compound  space group  case  functional  remark  result
ordered Hf<sub>1.5</sub>Ti<sub>1.5</sub>CN<sub>2</sub>  Cm  neutral missing C atom (V<sub>C</sub>) (next to 2 Hf and 4 Ti), 36-site supercell  r2SCAN  -  average DOS within approximately ±0.4 eV of the Fermi level 0.321 states/eV per atom
ordered LiTa<sub>0.5</sub>Nb<sub>0.5</sub>O<sub>3</sub>  R-3  (11-20) surface plane, film thickness 5.2 Å  PBE  -  valence band maximum below the vacuum level 6.6 eV
Fe<sub>5</sub>PtNi<sub>4</sub>  P2/m  -  PBE  -  average DOS within approximately ±0.4 eV of the Fermi level 0.776 states/eV per atom; spin polarization around the Fermi energy -46.21 %; maximum spin magnetic moment on a single atom 2.695 μB
Cd<sub>4</sub>Hg<sub>2</sub>SSe<sub>5</sub>  P3m1  Te-on-Se substitution (Te<sub>Se</sub>) (site 5 of 5), site fraction 1/15  r2SCAN  -  calculated maximum bandgap in the neighbourhood of the Fermi energy 0.233 eV; calculated electronic gap between occupied and empty levels 0.233 eV
BaCaHfSnO<sub>6</sub>  I-4  -  r2SCAN+D3(BJ)-ATM  doubtful  directionally averaged hole effective mass (harmonic mean) 1.609 m0
MnCoAl<sub>2</sub>  P4/mmm  (110) surface plane, film thickness 5.9 Å  PBE  doubtful: it includes the strain energy of another functional's geometry  E<sub>surf</sub> 2.1 J m-2
ThTe3  P21/m  sheet, 2 layers  SevenNet-l3i5+D3(BJ) (machine-learned potential)  -  cleavage energy E<sub>cl</sub> 0.4 J m-2
MoSTe  R3m  2D form, 2 monolayers  PET-OMat-S+D3(BJ) (machine-learned potential)  -  cleavage energy E<sub>cl</sub> 0.7 J m-2